OFR2 gives a neutral W vacancy (V_W) (site 1 of 3) in TaNbW6 [P4/mmm] (supercell size: 32 atoms, reference: pure elements) (remark: doubtful: it includes the strain energy of another functional's geometry) an E_f of 5.4 eV.
DFT (r2SCAN) gives a neutral Pt vacancy (V_Pt) (site 1 of 4) in FePt9Cu2 [P4/mmm] (supercell size: 48 atoms, reference: pure elements) (remark: not the ground state) an E_f of 1.3 eV.